DFT results

orthorhombic Sn2Te3 (space group Pnma)
functional: HSEsol
calculated band gap: 0.0 eV

C40 VSi2 (space group P6422)
functional: optB86b-vdW
magnetic moment: 0.0 μB/atom

monoclinic Rh5La7 (space group C2/m)
functional: r²SCAN
density: 7.43 g/cm³
energy above competing phases: 20 meV/atom
cohesive energy: 5.26 eV/atom
states at Fermi level: 0.62 per eV per atom

orthorhombic VAl2O5 (space group Cmcm)
functional: r2SCAN+U
calculated band gap: 0.7 eV

hexagonal ZrHf3N4 (space group P6_3/mmc)
functional: the Boltzmann equation for a metal (r2SCAN, scaled by Ziman's formula, with PBEsol's spin-orbit correction)
phonon-limited resistivity at 77 K by Ziman's formula in r2SCAN, with any correction for spin-orbit coupling: 6.60 μΩ cm

triclinic W5Cu4O17 (space group P-1)
functional: Boltzmann equation in r2SCAN
share of the lattice thermal conductivity that is tunnelling between modes at 300 K by the Boltzmann equation in r2SCAN: 45.59 %
mean width of the phonons, as a share of their frequency, in r2SCAN at 300 K: 6.4 %

monoclinic Al3AgAs2Te2 (space group Cm)
functional: r²SCAN
magnetic moment: 0.0 μB/atom

orthorhombic CdCa3O4(100) (space group Pmmn)
functional: r²SCAN
ionization potential: 4.5 eV

double perovskite UZnSr2O6
functional: r²SCAN
formation energy: -3.0 eV/atom

orthorhombic Zn2CdTe3 (space group Imm2)
functional: HSE
calculated least direct gap: 1.90 eV

2H-WSe2
functional: r2SCAN+D4
bulk modulus: 49 GPa
expt.: bulk modulus 72 GPa

monoclinic AlCdCuTe3 (space group Cm)
functional: Boltzmann equation in the hybrid HSE06
share of the lattice thermal conductivity that is tunnelling between modes at 300 K by the Boltzmann equation in HSE06: 1.00 %
ratio of the best direction's lattice thermal conductivity to the worst's at 300 K by the Boltzmann equation in HSE06: 1.22
lattice thermal conductivity in its worst direction at 300 K by the Boltzmann equation in HSE06: 4.80 W/(m K)
mean width of the phonons, as a share of their frequency, at 300 K by the Boltzmann equation in HSE06: 1.60 %
mean lattice thermal conductivity in HSE06 at 300 K: 5.2 W/(m K)

tetragonal Mo2Si(332) (space group I4/mcm)
functional: r²SCAN
surface energy: 2.5 J/m2

NiPdF6 (space group R-3)
functional: r2SCAN+U
largest atomic moment: 1.73 μB
magnetisation: 0.25 T
lead of parallel spins over the best other order: 1 meV per magnetic atom
expt.: saturation moment per atom 0.177 μB (LiSbF6 type, 4.2 K, magnetization vs 1/H)

orthorhombic HfSiTe3 (space group Pnma)
functional: r2SCAN+rVV10
bulk modulus: 21 GPa

orthorhombic TaThN3 (space group Pnma)
functional: HSE
calculated least direct gap: 1.53 eV